{"formula": "neutral Mo atom interacting with a neutral Ir atom in vacuum", "case": "lowest electronic state found, classical scattering by the repulsive part of the potential, by centre-of-mass energy", "xc": "scalar-relativistic ωB97M-V", "remark": "not checked against measurements", "elastic momentum-transfer cross section Q_m at 100 eV [Å²]": 4.81, "elastic momentum-transfer cross section Q_m at 300 eV [Å²]": 3.29, "elastic momentum-transfer cross section Q_m at 1000 eV [Å²]": 1.97, "elastic momentum-transfer cross section Q_m at 3000 eV [Å²]": 1.11}
{"formula": "an isolated pair of neutral H and Sb atoms", "case": "lowest electronic state found, classical scattering by the repulsive part of the potential, by centre-of-mass energy", "xc": "scalar-relativistic r²SCAN", "remark": "not checked against measurements", "elastic momentum-transfer cross section Q_m at 100 eV [Å²]": 1.18, "elastic momentum-transfer cross section Q_m at 300 eV [Å²]": 0.550, "elastic momentum-transfer cross section Q_m at 1000 eV [Å²]": 0.204, "elastic momentum-transfer cross section Q_m at 3000 eV [Å²]": 0.0654}